Computed values

When the rhenium boride ReB3 (R-3m) is calculated with vdW-DF3-opt2, the formation energy from the elements is -0.09 eV per atom.

We ran SOGGA on ordered In0.5Ga0.5As0.25Sb0.5P0.25 (Pm) and found that its atomic volume is 27.2 Å³/atom.

We ran HISS+SOC on SBr (Aea2) (at 2 GPa) and found that its calculated Eg (direct) is 3.648 eV.

We ran SevenNet-0 (machine-learned potential) on the copper bismuth zirconium sulfide CuBiZrS4 (Imma) (at p = 2 GPa) (remark: without LO-TO splitting) and found that its highest phonon wavenumber at q = 0 (without LO–TO splitting) is 331 1/cm.

When Ti3S2Te4 (P3m1) (at p = 2 GPa) is calculated with BEEF-vdW (remark: doubtful: the average over energy may be far from the value at the Fermi level itself, and can even change the other way), the density of states N(E) averaged over approximately EF ± 0.2 eV is 0.484 states/eV per atom.

We ran DFT-r2SCAN on β-MoSi2 (P6222) (+5.4% shear strain between [1-100] and [0001]) (remark: doubtful: the gap is so narrow that the bands may be crossed or inverted) and found that its calculated Eg (direct) is 0.653 eV.

When TiFeCoGa (F-43m) is calculated with AM05, the density of states N(E) averaged over approximately EF ± 0.2 eV is 0.193 states/eV per atom and the average vF is 2.372 10⁵ m/s.

When the niobium vanadium oxide NbVO5 (Pmn21) is calculated with DFT-PBEsol, the average electron effective mass is 1.38 mₑ.

We ran r2SCAN+rVV10 on ordered Al1.75In0.25O3 (Pm) and found that its formation energy from the elements is -2.90 eV per atom.

We ran MACE-MPA-0 (machine-learned potential) on the Sr-Ni-Li-Ga compound SrNiLiGa (R3m) (remark: without LO-TO splitting) and found that its highest phonon wavenumber at q = 0 (without LO–TO splitting) is 388 1/cm.

When LaIrAs (I41md) is calculated with DFT-HSE06, the calculated energy band gap is 0.00 eV. Experimentally, LaIrAs (I41md) has a band gap of 0 eV (a metal, no gap).

We ran BEEF-vdW on AlBN2 (Pmn21) ((001) biaxial strain, ε = -0.5%) and found that its atomic volume is 8.1 Å³/atom.

We ran PET-OMAD-S (machine-learned potential) on the hafnium platinum silicide HfPtSi (P-62m) and found that its formation energy from the elements is -1.10 eV per atom.

When the cesium aluminum fluoride CsAlF4 (P4/mmm) is calculated with DD-PBE0, the calculated Eg (direct) is 13.05 eV.

We ran HISS+SOC on Sc2Cu3Zn (P-3m1) (on the lattice of Sc2Ir3Zn) and found that its calculated energy band gap is 0.00 eV.

We ran DFT-r2SCAN on the lead cadmium tin antimonide PbCdSn2Sb4 (I-4) ((001) biaxial strain, ε = +0.8%) and found that its lattice strain Δd/d0 of the (001) planes is -1.261 %.